formula; space group; case; functional; result
MgHg2Zn2Te5; R3m; Sb_Hg center (site 1 of 2), 1 out of 8; PBEsol; energy of substitution 1.72 eV
(1 1 0)-oriented Zr4TiC5 surface; I4/mmm; film thickness 9.2 Å; r2SCAN+SOC; workfunction 3.95 eV
(0 1 0)-oriented YScIn2N4 surface; P21/m; film thickness 6.6 Å; PBEsol; valence band maximum below the vacuum level 4.17 eV
(10-10)-oriented Sc3Ru3Ge2Si surface; P-62m; film thickness 6.0 Å; r2SCAN; density of states within about 0.2 eV of the Fermi energy 0.731 states/eV per atom
(1 0 0)-oriented KHI2 surface; I4/mcm; film thickness 3.9 Å; HSE06; conduction band minimum below the vacuum level 1.94 eV
(1 0 0)-oriented BaAg2Bi2 surface; P4/nmm; film thickness 7.4 Å; r2SCAN+SOC; density of states within about 0.2 eV of the Fermi energy 0.444 states/eV per atom
(0 1 0)-oriented YPdGa2 surface; Cmcm; film thickness 10.0 Å; r2SCAN; surface formation energy 1.21 J/m²
MgGeNb2O8; Cm; -; HSE06; "calculated largest gap near EF 4.877 eV; calculated HOMO-LUMO energy gap ΔEHL 4.877 eV"
(1 0 0)-oriented V5Al surface; Cmmm; film thickness 6.4 Å; MACE-MPA-0 (machine-learned potential); surface formation energy 2.30 J/m²
CaY2Rh9; C2/m; neutral C_i center, 36-atom host supercell; PBEsol; density of states within about 0.4 eV of the Fermi energy 0.939 states/eV per atom
3R-GaSe; -; Ca_Ga center (site 1 of 2), 1 out of 14; rVV10; energy of substitution -1.09 eV
YSc2InN; P4/mmm; neutral Y-on-Sc antisite, 30-atom cell; r2SCAN; "average outward movement of the atoms coordinating the defect site 0.091 Å; maximum displacement of a host atom from its unrelaxed position 0.091 Å"
HfPd2Au6; C2/m; (100) surface, 11.7 Å film; r2SCAN; workfunction 4.61 eV
Co4LiZnGe2; P4/mmm; -; PBEsol; mean atomic volume 11.2 A^3/atom
(1 1 0)-oriented RbKAuAs surface; Ama2; film thickness 9.7 Å; r2SCAN; calculated VBM–CBM gap 0.47 eV
(11-20)-oriented MgPb2S2Se surface; P3m1; film thickness 4.1 Å; HSE06; calculated Eg^dir 3.268 eV